## MoZn3 (space group Pm-3m), (111) surface
DFT-r2SCAN results
surface formation energy: 2.0 J/m²

## orthorhombic Sc3Ir (031) (space group Pnma, #62)
DFT-r2SCAN results
surface formation energy: 1.4 J/m²

## Pt7Cu5 (space group C2/m), (20-1) surface
r2SCAN+rVV10 results
surface formation energy: 2.3 J/m²

## CaBi2O5 (space group Pbca), (011) surface
r2SCAN+rVV10 results
remark: may be polar
surface formation energy: 1.0 J/m²

## Na3TeF (space group Pm-3m), (110) surface
DFT-r2SCAN results
surface formation energy: 0.5 J/m²

## orthorhombic BaAg2SiTe4 (031) (space group I222, #23)
r2SCAN+rVV10 results
surface formation energy: 0.5 J/m²

## cubic Zr3HgO (100) (space group Pm-3m, #221)
DFT-PBEsol results
surface formation energy: 1.6 J/m²

## CaGdHg2 (space group Fm-3m), (211) surface
DFT-r2SCAN results
surface formation energy: 0.9 J/m²

## tetragonal ordered CuGa0.5Al0.5Te2 (100) (space group I-4, #82)
DFT-r2SCAN results
surface formation energy: 0.7 J/m²

## orthorhombic potassium tritelluride (021) (space group Cmc21, #36)
r2SCAN+rVV10 results
surface formation energy: 0.3 J/m²

## monoclinic ordered AgGaTe0.5S1.5 (20-1) (space group C2, #5)
DFT-r2SCAN results
surface formation energy: 0.4 J/m²

## tetragonal AgPd3S4 (110) (space group P42/m, #84)
r2SCAN+rVV10 results
surface formation energy: 0.9 J/m²